1. C12H8Ag2FeN8 (C2/c), (001) surface, ending in half a plane of Ag over CH: r2SCAN+rVV10 tensile surface stress averaged over directions -0.1 N/m
2. YFeSi2 (yttrium iron silicide) (P21/m), (10-1) surface plane, Y-terminated, with Fe beneath: r2SCAN meta-GGA tensile surface stress averaged over directions -0.5 N/m